Sn3In3Cd2O12 [R3, no. 146], pair: In Sn by a learned potential → cost of the cheapest exchange of two atoms by a learned potential, in cells that it relaxed and DFT didn't -0.30 eV, height of the lowest other order in the smallest cells, or in any if it lies clearly below the crystal, by a learned potential, in cells that it relaxed and DFT didn't -5 meV per atom